DFT results

* Ag in place of one Si atom 2.3 Å below the Mo/Si-terminated tetragonal MoSi2(110) surface: r2SCAN+rVV10 on rescaled rev-vdW-DF2 geometries (remark: the same calculation in rev-vdW-DF2 missed its lab check on pure metals; reference state: run without spin, though it may be magnetic) energy change on moving the impurity to this site from an equivalent site 4.5 Å below the surface 0.03 eV
* one Mg-for-Sc substitution 2.6 Å deep in ScSi(010) with Sc termination, axes c < a < b: r2SCAN+rVV10 on rescaled rev-vdW-DF2 geometries (remark: the same calculation in rev-vdW-DF2 missed its lab check on pure metals; run without spin, though it may be magnetic; reference state: run without spin, though it may be magnetic) energy change on moving the impurity to this site from an equivalent site 4.8 Å below the surface 0.00 eV